Computed values

With DFT (r2SCAN), we obtain for Ag2Zr2Zn [I4/mmm] a resistivity times mean free path, ρλ (along c) of 14.29 10⁻¹⁶ Ω m².
Calculations on CaPtSi3 (calcium platinum silicide) [I4mm] with DFT (r2SCAN) yield a resistivity times mean free path, ρλ (along c) of 18.99 10⁻¹⁶ Ω m².
With DFT (PBEsol), we obtain for intermetallic Mo2Ru [I4/mmm] (at the lattice parameters of Ta2Ru) (remark: doubtful) a resistivity times mean free path, ρλ (along c) of 6.870 10⁻¹⁶ Ω m².
With DFT (PBEsol), we obtain for intermetallic Mg5Cu [P-62m] a resistivity times mean free path, ρλ (along c) of 11.62 10⁻¹⁶ Ω m².
With DFT (r2SCAN), we obtain for intermetallic Rh2PdZn3 [P4/mmm] a resistivity times mean free path, ρλ (along c) of 14.16 10⁻¹⁶ Ω m².
With DFT (PBEsol), we obtain for SrMg2SnSi (strontium magnesium tin silicide) [I4mm] a resistivity times mean free path, ρλ (along c) of 25.68 10⁻¹⁶ Ω m², a Poisson's ratio (Hill average) of 0.280, a longitudinal speed of sound in a polycrystal of 4.586 km/s, a transverse speed of sound in a polycrystal of 2.536 km/s and an elastic Debye temperature of 288.6 K.
Calculations on intermetallic ScZrRh2 [P4/mmm] with DFT (r2SCAN) yield a resistivity times mean free path, ρλ (along c) of 7.879 10⁻¹⁶ Ω m².
Calculations on intermetallic Ta2RhRu [P4/mmm] with DFT (r2SCAN) yield a resistivity times mean free path, ρλ (along c) of 8.582 10⁻¹⁶ Ω m².
With DFT (r2SCAN), we obtain for intermetallic Hf4MoPd [P4/mmm] a resistivity times mean free path, ρλ (along c) of 16.52 10⁻¹⁶ Ω m².
With DFT (r2SCAN), we obtain for intermetallic Pt3Cd2 [P-3m1] a resistivity times mean free path, ρλ (along c) of 15.87 10⁻¹⁶ Ω m².
Calculations on intermetallic Ta2Au2In [I4/mmm] (at the lattice parameters of Ta2Rh2In) with DFT (PBEsol) yield a resistivity times mean free path, ρλ (along c) of 15.04 10⁻¹⁶ Ω m².
Calculations on MoB2 (molybdenum boride) [I41/amd] (at the lattice parameters of TaB2) with DFT (PBEsol) yield a resistivity times mean free path, ρλ (along c) of 10.42 10⁻¹⁶ Ω m².
Calculations on intermetallic Pd2AuGaSn [P3m1] with DFT (PBEsol) yield a resistivity times mean free path, ρλ (along c) of 19.64 10⁻¹⁶ Ω m².
With DFT (PBEsol), we obtain for HfNbGe2 (hafnium niobium germanide) [R-3m] (remark: doubtful: two programs disagree under PBEsol) a resistivity times mean free path, ρλ (along c) of 17.11 10⁻¹⁶ Ω m².
With DFT-LDA, we obtain for Ca2AuB (calcium gold boride) [R3m] (remark: doubtful) a resistivity times mean free path, ρλ (along c) of 35.86 10⁻¹⁶ Ω m².
With DFT (PBEsol), we obtain for intermetallic MgZn4 [I4/m] (at the lattice parameters of MgAl4) a resistivity times mean free path, ρλ (along c) of 7.364 10⁻¹⁶ Ω m².
Calculations on intermetallic CaSn4 [I4/mmm] with DFT (PBEsol) yield a resistivity times mean free path, ρλ (along c) of 10.62 10⁻¹⁶ Ω m².
Calculations on intermetallic V2Ga [I4/mmm] (at the lattice parameters of V2Al) with DFT (r2SCAN) yield a resistivity times mean free path, ρλ (along c) of 45.02 10⁻¹⁶ Ω m².
With DFT (r2SCAN), we obtain for intermetallic AuAg2Sn [P3m1] a resistivity times mean free path, ρλ (along c) of 12.48 10⁻¹⁶ Ω m².
With DFT (PBEsol), we obtain for intermetallic LaAu2ZnAl [I-4m2] a resistivity times mean free path, ρλ (along c) of 15.35 10⁻¹⁶ Ω m².
Calculations on Ta2Ti3Ni [R-3m] with DFT (r2SCAN) yield a resistivity times mean free path, ρλ (along c) of 12.57 10⁻¹⁶ Ω m².
Calculations on intermetallic W4Cu [I4/m] with DFT (PBEsol) yield a resistivity times mean free path, ρλ (along c) of 7.234 10⁻¹⁶ Ω m², a Poisson's ratio (Hill average) of 0.363, a longitudinal speed of sound in a polycrystal of 4.719 km/s, a transverse speed of sound in a polycrystal of 2.190 km/s and an elastic Debye temperature of 297.5 K.
With DFT (r2SCAN), we obtain for intermetallic CaGa4 [I4/mmm] a resistivity times mean free path, ρλ (along c) of 54.48 10⁻¹⁶ Ω m².
With DFT (PBEsol), we obtain for Ta2Ti2GeSi [P4mm] (at the lattice parameters of Ta2V2GeSi) a resistivity times mean free path, ρλ (along c) of 23.80 10⁻¹⁶ Ω m².